{"formula": "Al5P3As2", "sg": "#8", "xc": "r²SCAN", "formation energy per atom [eV per atom]": -0.70}
{"formula": "NaLiTe (010) surface", "sg": "#62", "case": "11.4 Å thin film", "xc": "GAM", "calculated minimum direct band gap [eV]": 1.719}
{"formula": "Cd4Zn4Se7Te", "sg": "#156", "xc": "r²SCAN", "unit cell dimension a [angstrom]": 4.188, "unit-cell edge length c [angstrom]": 27.85}
{"formula": "Ba3Pt4Sn4", "sg": "I-42m", "case": "La substituting for Ba, 1 in 9", "xc": "HISS", "DOS within ~0.4 eV of EF [states/eV per atom]": 0.506}
{"formula": "BeAg2GeSe4", "sg": "#82", "xc": "RS-DDH", "calculated largest spacing between adjacent energy levels near the Fermi level [eV]": 1.633, "calculated HOMO-LUMO energy gap ΔEHL [eV]": 1.633}
{"formula": "Ca2ScPt4Si3", "sg": "#21", "case": "neutral v_Si center (8-fold site), pure-element reservoirs, 30-atom supercell", "xc": "r2SCAN-L", "remark": "doubtful: it includes the strain energy of another functional's geometry", "energy of formation [eV]": 1.86}
{"formula": "rubidium permanganate (001) surface", "sg": "#62", "case": "7.6 Å thin film", "xc": "HSE06", "electron affinity χ [eV]": 4.84}
{"formula": "MgNbCo2 (110) surface", "sg": "#225", "case": "10.6 Å thin film", "xc": "PBEsol", "electron work function [eV]": 4.31}
{"formula": "Ru4Ni (001) surface", "sg": "#71", "case": "13.1 Å thin film", "xc": "vdW-DF-cx", "DOS within ~0.2 eV of EF [states/eV per atom]": 1.146}
{"formula": "HfZrO", "sg": "P3m1", "xc": "PBEsol", "elastic stiffness constant C33 [GPa]": 310.9, "elastic stiffness constant C44 [GPa]": 105.4, "νH": 0.267, "longitudinal acoustic velocity (polycrystalline average) [km s⁻¹]": 5.540, "polycrystalline shear wave velocity [km s⁻¹]": 3.122, "elastic Debye temperature θD [K]": 416.0}
{"formula": "MgCdS2", "case": "(010)-cut slab, around 13 Å in thickness", "xc": "MS1", "calculated minimum direct band gap [eV]": 1.756}
{"formula": "Ba2Ag2SeTeF2", "sg": "#99", "case": "neutral Ag_Se center, 32-atom simulation cell", "xc": "r2SCAN+D3(BJ)-ATM", "maximum local spin moment [μ_B]": 0.069}
{"formula": "Nb12Al5SiC6", "sg": "#189", "xc": "WC", "remark": "doubtful: it includes the strain energy of another functional's geometry", "excess enthalpy over a mechanical mixture of P63/mmc Nb2AlC and P63/mmc Nb2SiC [meV/atom]": 5.259}
{"formula": "Cd3HgSe4", "sg": "Pmn21", "case": "(110) surface, 11.3 Å film", "xc": "PBEsol", "specific surface energy [J m⁻²]": 0.26}
{"formula": "Nb2RhCo2", "sg": "#127", "xc": "HSE06", "remark": "doubtful: it includes the strain energy of another functional's geometry", "formation energy per atom [eV per atom]": -0.10}
{"formula": "Ge3Si6C (11-20) surface", "sg": "#160", "case": "7.5 Å thin film", "xc": "PBEsol", "remark": "doubtful: the cells may differ in a second way, such as a distortion that only some of them made, so their differences needn't come from the stated change", "DOS within ~0.2 eV of EF [states/eV per atom]": 0.245}
{"formula": "MgCdTe2", "sg": "#12", "case": "neutral v_Te center (next to 4 Cd and 2 Mg), pure-element reservoirs, 48-atom supercell", "xc": "r2SCAN+SOC", "remark": "doubtful: it includes the strain energy of another functional's geometry", "energy of formation [eV]": 1.29}
{"formula": "Ti6CN2O3", "sg": "#12", "xc": "r²SCAN", "calculated VBM–CBM gap [eV]": 0.00}
{"formula": "Zr2Ni2GaSb", "sg": "#122", "xc": "r²SCAN", "remark": "doubtful", "CBM effective mass [mₑ]": 0.64}
{"formula": "TaSn3S4Se4", "sg": "#6", "case": "2D sheet, 3 ML", "xc": "r²SCAN", "remark": "doubtful", "DOS within ~0.2 eV of EF [states/eV per atom]": 0.220}
{"formula": "orthorhombic palladium monosilicide", "case": "Mg_Pd center, 1 of 16 replaced", "xc": "MACE-MPA-0 (machine-learned potential)", "substitution energy E_sub [eV]": 1.41}
{"formula": "CsTiO6I", "sg": "P312", "case": "neutral Ar interstitial, 27-atom cell", "xc": "HSEsol", "calculated largest spacing between adjacent energy levels near the Fermi level [eV]": 3.634, "calculated HOMO-LUMO energy gap ΔEHL [eV]": 3.634}
{"formula": "disilicon carbide", "sg": "#10", "xc": "BLYP", "DOS within ~0.4 eV of EF [states/eV per atom]": 0.115}
{"formula": "Pd3Ni4", "sg": "#160", "xc": "PET-OMat-S (machine-learned potential)", "compression modulus [GPa]": 182}